Calculated properties

Task: estimate the r2SCAN+rVV10 result for one Au atom on a free-standing pristine SnS2 monolayer with the octahedral 1T structure (at the transition state for crossing the sheet).
Answer: distance from the sheet's mid-plane 0.11 Å, Bader charge of Au -0.06 e, shortest Au-S distance 2.35 Å, shortest Au-Sn distance 2.57 Å and deformation energy of the sheet 3.31 eV

Task: estimate the r2SCAN+rVV10 result for one Li atom on substrate-free monolayer 1H-WS2 with a W-centred vacancy complex that includes all six S neighbours, three from each face (where the adatom comes to rest) (remark: this method missed its lab check).
Answer: distance from the sheet's mid-plane 0.62 Å

Task: estimate the r2SCAN+rVV10 result for one Mo atom on suspended single-layer 1H-MoS2 with two vertically aligned S vacancies, one per face (at the transition state for crossing the sheet).
Answer: distance from the sheet's mid-plane 0.40 Å, Bader charge of Mo 0.26 e, Hirshfeld moment of Mo 0.00 μB, net spin moment 0 μB, shortest Mo-Mo distance 2.19 Å and shortest Mo-S distance 2.67 Å

Q: What does rev-vdW-DF2 give for one Co atom on free-standing pristine monolayer 1H-TaS2 (where it lands) (remark: the same calculation in r2SCAN+rVV10 missed its lab check)?
A: The distance from the sheet's mid-plane is 1.66 Å.